First-principles data

r2SCAN gives a neutral Se-on-Sb antisite in Sb3AsSe3 [R3m] (28-atom cell, from the pure elements) (remark: doubtful: it includes the strain energy of another functional's geometry) a formation energy of 0.67 eV. rigid-ion Morse (force field) gives TiGeO$_{4}$ [P6$_{3}$mc] (remark: doubtful: the cell and its end members may not have kept one structure) an energy of mixing from TiO2 and GeO2 in the P63/mmc structure of 0.756 meV/atom. r2SCAN predicts that neutral $\mathrm{Li_{i}}$ in GaB$_{2}$As$_{3}$ [P3m1] (24-atom cell, from the pure elements) (remark: doubtful: it includes the strain energy of another functional's geometry) has a formation energy of 1.15 eV. HSE06 predicts that a (110)-oriented zinc blende indium monoantimonide surface [F$\bar{4}$3m] (13.9 Å film) has an electron affinity of 3.79 eV. As measured, it has an electron affinity of 4.59 eV (single crystal, (110) face, photoelectric threshold minus gap). PW91 gives a (10$\bar{1}$0)-oriented MgScPtSi surface [P6$_{3}$mc] (11.2 Å film) a density of states within about 0.2 eV of the Fermi level of 0.374 states/eV per atom. EAM (force field) gives a (100)-oriented TiMoCu$_{2}$ surface [Pmn2$_{1}$] (6.6 Å film) a surface energy of 1.41 J/m². r2SCAN gives Ga$_{3}$AlSbPAs$_{2}$ [Pm] (remark: doubtful: it includes the strain energy of another functional's geometry) an energy of mixing from Ga3AlP2As2 and Ga3AlSb2As2 in the Pm structure of 12.53 meV/atom. PBE predicts that a (0001)-oriented hexagonal trirubidium arsenide surface (21.8 Å film) has a mean distance to the nearest neighbour of 3.598 Å, a distance between the film's outermost nuclei of 20.16 Å and a shortest distance between two atoms of 3.565 Å. r2SCAN gives the (0001) surface of WCoAl [P3112] (4.3 Å film) (remark: doubtful: it includes the strain energy of another functional's geometry) a surface energy of 1.88 J/m². optB88-vdW gives the (001) surface of FeNi2 [P2/m] (18.1 Å film) a work function of 4.90 eV. PBE predicts that Cs$_{2}$SnBr$_{3}$I$_{3}$ [Fmm2] has a calculated widest gap near the Fermi level of 2.303 eV and a calculated gap between filled and empty levels of 0.579 eV. Experimentally, Cs2SnBr3I3 (cubic, Fm-3m) has a band gap of 1.43 eV. r²SCAN+rVV10 predicts that a neutral Mn vacancy in Ba2MnO3 [C2/c] (24-atom cell) (remark: not the ground state) has a net spin moment of the cell of 13 μB and a largest spin moment on one atom of 3.647 μB. LDA predicts that the (100) surface of Tl2PbSnTe4 [C2/m] (14.8 Å film) has a work function of 4.38 eV. MACE-MPA-0 (machine-learned potential) predicts that Ti$_{2}$GeO$_{6}$ [C222] has a formation energy of -2.72 eV per atom. r2SCAN gives a (11$\bar{2}$0)-oriented HfSe surface [P$\bar{6}$m2] (5.2 Å film) a work function of 3.57 eV. PBEsol predicts that Ge$_{4}$Si [C2/m] has a shortest distance between two atoms other than H of 2.406 Å. PBE+D3(BJ) predicts that TiS2 [P-3m1] has a density of states within about 0.2 eV of the Fermi level of 0.176 states/eV per atom and a mean Fermi velocity of 3.338 10⁵ m/s. PBEsol predicts that FeCrSi$_{2}$ [P2$_{1}$] has a density of states within about 0.2 eV of the Fermi level of 0.919 states/eV per atom, a spin polarisation near the Fermi level of 4.62 % and a largest spin moment on one atom of 0.403 μB. PBE+D3(BJ) gives a 2D sheet of Hf$_{2}$ZrSe$_{3}$Te$_{3}$ [Cm] (2 layers) a work function of 4.92 eV. vdW-DF-C09 predicts that the (110) surface of AlSb [F-43m] (13.1 Å film) has an electron affinity of 4.04 eV. Measurements on it find an electron affinity of 3.65 eV (single crystal, (110) face, photoelectric threshold minus gap). LDA predicts that a 2D sheet of GST-124 [R3m] (1 layer) has a cleavage energy of 0.33 J/m². PBE+D3(BJ) predicts that $\mathrm{Si_{Sb}}$ in Cu$_{3}$SbSe$_{4}$ [I$\bar{4}$2m] (1 in 4) (remark: doubtful: it includes the strain energy of another functional's geometry) has a substitution energy of -0.92 eV. LDA predicts that a 2D sheet of SnZnSSe [R3m] (2 layers) (remark: doubtful) has an ionization potential of 5.23 eV. PBE gives a (001)-oriented Ba$_{2}$CuO$_{3}$ surface [Immm] (19.4 Å film) a work function of 1.32 eV. PBE gives a 2D sheet of TiSnS$_{2}$Se$_{2}$ [C2/m] (1 layer) a density of states within about 0.2 eV of the Fermi level of 0.216 states/eV per atom. PBE predicts that the (10-10) surface of Hf2S [P63/mmc] (8.8 Å film) has a mean distance to the nearest neighbour of 2.579 Å, a distance between the film's outermost nuclei of 7.582 Å and a shortest distance between two atoms of 2.530 Å. PW91 predicts that a (11$\bar{2}$0)-oriented AlCu$_{2}$InO$_{4}$ surface [P$\bar{3}$m1] (7.8 Å film) has an electron affinity of 4.27 eV. r2SCAN gives the (111) surface of CrAu3 [Pm-3m] (7.0 Å film) (remark: doubtful: it includes the strain energy of another functional's geometry) a surface energy of 0.95 J/m². PBE+D3(BJ) predicts that SnGeSi6O16 [C2] (remark: doubtful: it includes the strain energy of another functional's geometry) has an energy of mixing from GeSi3O8 and SnSi3O8 in the C2 structure of 2.360 meV/atom. PW91 gives a (10$\bar{1}$0)-oriented hafnium monosilicide surface [P6$_{3}$/mmc] (9.6 Å film) (remark: doubtful) a density of states within about 0.2 eV of the Fermi level of 0.304 states/eV per atom. PBE+D3(BJ) gives Hf$_{2}$N$_{2}$ClBr [R3m] a mean electron effective mass of 0.96 electron masses. r²SCAN+D3(BJ) predicts that Hf$_{4}$Zr$_{3}$TiS$_{16}$ [P$\bar{3}$m1] has an energy of mixing from HfZrS4 and HfTiS4 in the P-3m1 structure of 2.298 meV/atom.